First-principles data

Q: What does r2SCAN meta-GGA give for Zr4Se5S [C2/m, no. 12]?
A: The N(EF) is 0.24 per eV per atom.

Task: estimate the r2SCAN meta-GGA result for PtRhMg4Ge2 [P-6m2, no. 187].
Answer: N(EF) 0.17 per eV per atom

Task: estimate the r2SCAN meta-GGA result for CoHf2Ge2 [C2/m, no. 12].
Answer: N(EF) 0.56 per eV per atom

Q: What does r2SCAN meta-GGA give for Rh4NiCo3 [I4/mmm, no. 139]?
A: The N(EF) is 0.86 per eV per atom.